{"compound": "Li4BiInO6", "space_group": "P2/c", "method": "DFT (r2SCAN)", "ΔH_f [eV per atom]": -1.8}
{"compound": "Sc2O3", "space_group": "R-3m", "method": "DFT (r2SCAN)", "ΔH_f [eV per atom]": -3.6, "experiment": "Sc2O3 (Ia-3): formation enthalpy -455.4 kcal/mol (298 K)"}
{"compound": "Tl4SrTe3", "space_group": "I4/mcm", "method": "r2SCAN+rVV10", "ΔH_f [eV per atom]": -0.8}
{"compound": "Y11CuW12O48", "space_group": "P1", "method": "r2SCAN+U", "ΔH_f [eV per atom]": -2.8}
{"compound": "CsTi2W7Si18N36", "space_group": "P-6m2", "method": "DFT (r2SCAN)", "ΔH_f [eV per atom]": -1.1}
{"compound": "Co3TeO6", "space_group": "R3", "method": "r2SCAN+U+rVV10", "ΔH_f [eV per atom]": -1.3}
{"compound": "Hf7OsO16", "space_group": "P1", "method": "DFT (r2SCAN)", "ΔH_f [eV per atom]": -3.4}
{"compound": "Pd7Au", "space_group": "Fm-3m", "method": "DFT (r2SCAN)", "ΔH_f [eV per atom]": 0.0}
{"compound": "WSi2", "space_group": "Fddd", "method": "DFT (r2SCAN)", "ΔH_f [eV per atom]": -0.2, "experiment": "WSi2 (I4/mmm): formation enthalpy -94.1 kJ/mol (298 K)"}
{"compound": "Ga7NbO12", "space_group": "P-1", "method": "DFT (r2SCAN)", "ΔH_f [eV per atom]": -2.1}
{"compound": "Ca2PbY2O4(BO3)2", "space_group": "P21/c", "method": "DFT (r2SCAN)", "ΔH_f [eV per atom]": -3.0}
{"compound": "Mg2Fe3Ni9P7", "space_group": "P21/m", "method": "DFT (r2SCAN)", "ΔH_f [eV per atom]": -0.6}
{"compound": "CoGe3", "space_group": "Cmce", "method": "DFT (r2SCAN)", "ΔH_f [eV per atom]": 0.1}
{"compound": "Na6Bi2O", "space_group": "C2/m", "method": "r2SCAN+rVV10", "ΔH_f [eV per atom]": -0.7}
{"compound": "BeZnSi2As4", "space_group": "P2221", "method": "DFT (r2SCAN)", "ΔH_f [eV per atom]": -0.3}
{"compound": "PtTi15O32", "space_group": "P-4m2", "method": "DFT (r2SCAN)", "ΔH_f [eV per atom]": -3.1}
{"compound": "MgNbWO6", "space_group": "P21212", "method": "r2SCAN+U", "ΔH_f [eV per atom]": -2.7}
{"compound": "Zr3Pt2N2", "space_group": "R-3m", "method": "DFT (r2SCAN)", "ΔH_f [eV per atom]": -1.3}
{"compound": "Hf5TaPt6In4Sb2", "space_group": "C2", "method": "DFT (r2SCAN)", "ΔH_f [eV per atom]": -0.9}
{"compound": "V8MnAl", "space_group": "P4/m", "method": "DFT (r2SCAN)", "ΔH_f [eV per atom]": -0.1}
{"compound": "Mg14ZnSn", "space_group": "P-6m2", "method": "DFT (r2SCAN)", "ΔH_f [eV per atom]": 0.0}
{"compound": "ZrGaGe2", "space_group": "Cmcm", "method": "DFT (r2SCAN)", "ΔH_f [eV per atom]": -0.4}
{"compound": "Ag6Ta5TeF36", "space_group": "Pm", "method": "DFT (r2SCAN)", "ΔH_f [eV per atom]": -2.8}
{"compound": "matlockite-type BiOCl", "method": "r2SCAN+D4", "ΔH_f [eV per atom]": -1.5, "experiment": "formation enthalpy -367.2 kJ/mol"}